Simulation summary

[r²SCAN] NbIr3 (space group Pm-3m), +2% uniaxial strain along [110]: calculated band gap = 0.0 eV
[HSE] Ga4P2AsSb (space group P3m1, trigonal): calculated band gap = 0.3 eV
[HSE] MoGe2C3 (space group P3m1, trigonal): calculated band gap = 0.0 eV
[DFT-LDA] Mg2Hg5S7 (space group R3m, rhombohedral): calculated band gap = 0.0 eV
[HSE] Sn3SSeTe (space group I4mm, tetragonal): calculated band gap = 0.4 eV
[r²SCAN] NbO2 (space group Pa-3, cubic): calculated band gap = 0.0 eV [lab value: NbO2 (I41/a): band gap 0.88 eV]
[GGA-PBEsol] CaScGe2 (space group Amm2, orthorhombic), lattice fixed to that of YScGe2: calculated band gap = 0.0 eV
[HSE] A15 Mo3Sn (space group Pm-3n, cubic), -1% biaxial strain parallel to (001): calculated band gap = 0.0 eV
[HSE] ScAl3N4 (space group P3m1, trigonal): calculated band gap = 4.2 eV
[DD-RSH-CAM] YLuV2O8 (space group I-4, tetragonal), lattice fixed to that of LuInV2O8: calculated band gap = 5.5 eV
[HSE] IrCo4 (space group R-3m): calculated band gap = 0.0 eV
[HSE] Ba2Nb2O7 (space group C2/m, monoclinic), +3% [010] uniaxial strain, lateral dimensions fixed: calculated band gap = 5.7 eV